Simulation summary

When neutral Nb on the Zr site (NbZr) (site 1 of 3) in Zr3Nb3C2N4 (space group No. 99) (48 atoms per supercell, pure elements as reference) is calculated with DFT-r2SCAN, the ΔE_f is 1.61 eV.